First-principles data

| formula | case | functional | remark | Ti(film)–O(electrode) contacts per unit interface area [per nm²] | closest Ti(film)···O(electrode) contact [Å] | ⟨d⟩ of Ti(film)–O(electrode) contacts [Å] | O(film)–Sr(electrode) contacts per unit interface area [per nm²] | closest O(film)···Sr(electrode) contact [Å] | ⟨d⟩ of O(film)–Sr(electrode) contacts [Å] |
|---|---|---|---|---|---|---|---|---|---|
| short-circuited capacitor of tetragonal P4mm PbTiO3 (001) between a SrO-terminated SrRuO3(001) bottom electrode and a Pd(001) top electrode | 17 cation planes thick, ending in TiO2, cubic perovskite SrRuO3 and fcc Pd strained to fit the film, abrupt single-domain model, polarized away from the top interface, at the interface that the polarization points toward | r²SCAN+rVV10 | not checked against measurements | 6.6 | 1.80 | 1.80 | 26.6 | 2.98 | 2.98 |